Calculated properties

- In2Ga2P3As (Amm2), neutral P vacancy (site 2 of 2), 32-atom cell: B1WC (remark: doubtful) total spin magnetic moment of the cell 0.500 μ_B, largest atomic spin magnetic moment 0.067 μ_B
- Ga4Al2P3Sb3 (P3m1), neutral Ga vacancy (site 2 of 4), 36-atom cell: GGA-PBEsol (remark: doubtful) total spin magnetic moment of the cell 0.318 μ_B, largest atomic spin magnetic moment 0.044 μ_B
- KNa2AsI6 (R3), Zn replacing As (ZnAs), 1 out of 4: vdW-DF-C09 total spin magnetic moment of the cell 1 μ_B, largest atomic spin magnetic moment 0.122 μ_B
- ordered InP0.625As0.375 (P3m1), neutral In-site vacancy (VIn) (site 6 of 8), supercell of 48 atoms: r2SCAN+D3(BJ) (remark: doubtful: the moment doesn't fit the electron count, so bands are partly filled on this k-mesh) total spin magnetic moment of the cell 2.034 μ_B, largest atomic spin magnetic moment 0.327 μ_B
- K4RhO5 (I4), Fe substituting for Rh, 1 in 4: r²SCAN (remark: doubtful: two programs disagree under PBEsol) total spin magnetic moment of the cell 13 μ_B
- zinc-blende aluminium phosphide (F-43m), vanadium replacing Al, 1 out of 27: GGA-PBEsol total spin magnetic moment of the cell 2 μ_B, largest atomic spin magnetic moment 1.647 μ_B
- CdAl2SnO6 (R3), neutral Al-on-Sn antisite (AlSn), supercell of 40 atoms: TPSS total spin magnetic moment of the cell 0.999 μ_B, largest atomic spin magnetic moment 0.074 μ_B
- CsZnAs (P63/mmc), neutral Zn-on-As antisite, 24-atom cell: GGA-PBEsol (remark: doubtful: the moment doesn't fit the electron count, so bands are partly filled on this k-mesh) total spin magnetic moment of the cell 0.778 μ_B, largest atomic spin magnetic moment 0.059 μ_B
- Ba3VO5 (I4/mcm), K replacing Ba (K_{Ba}) (10-fold site), 1 out of 12: r2SCAN+D3(BJ) total spin magnetic moment of the cell 3 μ_B, largest atomic spin magnetic moment 0.729 μ_B
- wurtzite-stannite Cu2MnSiSe4, Bi replacing Si (BiSi), 1 out of 4: TM total spin magnetic moment of the cell 19 μ_B, largest atomic spin magnetic moment 4.252 μ_B
- Ge3N4 (germanium(IV) nitride) (I41/amd), Mn replacing Ge (MnGe) (6-fold site), 1 out of 12: optPBE-vdW total spin magnetic moment of the cell 2.999 μ_B, largest atomic spin magnetic moment 2.772 μ_B
- TeO3, Cl substituting for O in a sheet, 1 in 24: PBEsol+D3(BJ) (remark: doubtful: the moment doesn't fit the electron count, so bands are partly filled on this k-mesh) total spin magnetic moment of the cell 0.500 μ_B, largest atomic spin magnetic moment 0.049 μ_B
- InPO4 (I41/amd), Ti substituting for In, 1 in 8: Hartree-Fock total spin magnetic moment of the cell 1 μ_B, largest atomic spin magnetic moment 0.887 μ_B
- Ga5AlN6 (Pm), neutral Ga vacancy (site 1 of 5), 24-atom cell: r2SCAN+D3(BJ) total spin magnetic moment of the cell 3 μ_B, largest atomic spin magnetic moment 0.638 μ_B
- SnTeS4 (Pmn21), Bi replacing Te (BiTe), 1 out of 4: LDA (remark: doubtful: the moment doesn't fit the electron count, so bands are partly filled on this k-mesh) total spin magnetic moment of the cell 0.547 μ_B, largest atomic spin magnetic moment 0.093 μ_B
- InGa5N3As3 (P3m1), Si replacing N (SiN) (site 1 of 3), 1 out of 12: r²SCAN (remark: doubtful: the moment doesn't fit the electron count, so bands are partly filled on this k-mesh) total spin magnetic moment of the cell 0.778 μ_B, largest atomic spin magnetic moment 0.094 μ_B